We ran r²SCAN on the substitutional Ti-Cl pair (both on Cu sites) in Cu (Fm-3m, no. 225) (4.58 Å pair in a 108-site cell, parent sites 4.37 Å apart, 2 host atoms common to both first shells) (remark: this method missed its lab check on indium's pairs in Cu and Ag) and found that its binding energy Eb (positive values indicate an attractive interaction) is 0.054 eV.